{"formula": "TiPdGe", "sg": "P-62m, No. 189", "case": "uniaxial strain ∥ [11-20]: -1%", "xc": "N12", "calculated Eg [eV]": 0.00}
{"formula": "RuAu", "sg": "P-3m1, No. 164", "xc": "HSE", "calculated Eg [eV]": 0.00}
{"formula": "Sc3P2Se", "sg": "Immm", "xc": "HSE", "calculated Eg [eV]": 0.00}
{"formula": "cubic antiperovskite Sr3SnO", "xc": "HSE", "calculated Eg [eV]": 0.22}
{"formula": "InSc", "sg": "P4/mmm, No. 123", "xc": "HSE", "calculated Eg [eV]": 0.00}
{"formula": "Ag2In2SeS3", "sg": "C2", "xc": "evGW0@r2SCAN", "calculated Eg [eV]": 1.18}
{"formula": "FeNiP", "sg": "P-62m, No. 189", "case": "+1.8% [11-20]/[0001] shear strain", "xc": "HSE", "calculated Eg [eV]": 0.00}
{"formula": "CaMg2Ga2N4", "sg": "Cm", "xc": "HSEsol", "calculated Eg [eV]": 2.82}
{"formula": "La2Rh4NiPdB2", "sg": "I4/mmm, No. 139", "case": "uniaxial strain ∥ [001]: +3%", "xc": "optB86b-vdW", "calculated Eg [eV]": 0.00}
{"formula": "In2PdClBr3", "sg": "Amm2", "xc": "GW (G0W0 from r2SCAN)", "calculated Eg [eV]": 1.87}
{"formula": "RePt8", "sg": "I4/mmm", "xc": "optB86b-vdW+SOC", "calculated Eg [eV]": 0.00}
{"formula": "Cu2ZnIn2S5", "sg": "Cm, No. 8", "xc": "HSE", "calculated Eg [eV]": 1.20}
{"formula": "TiSe3", "sg": "P21/m, No. 11", "xc": "LDA", "calculated Eg [eV]": 0.00}
{"formula": "BaMgAg2Si", "sg": "I-4m2, No. 119", "case": "lattice fixed to that of BaMgAg2Al", "xc": "HISS", "calculated Eg [eV]": 0.00}
{"formula": "RbBrF6", "sg": "R-3m, No. 166", "xc": "LDA", "calculated Eg [eV]": 3.96}
{"formula": "MgCuAgHfTe4", "sg": "I-4, No. 82", "xc": "B3PW91", "calculated Eg [eV]": 2.21}